DFT results

Ga4SnSb2Se [I-4] | r²SCAN | high-frequency dielectric constant ε_∞ (r2SCAN) 16.47
Cu3SbS3 [P212121] | r²SCAN | high-frequency dielectric constant ε_∞ (r2SCAN) 9.71
AsSe₂ [P2₁, monoclinic] | r²SCAN | high-frequency dielectric constant ε_∞ (r2SCAN) 10.21
Ta₃NbV₄O₂₀ [Pm, monoclinic] | r²SCAN | high-frequency dielectric constant ε_∞ (r2SCAN) 4.49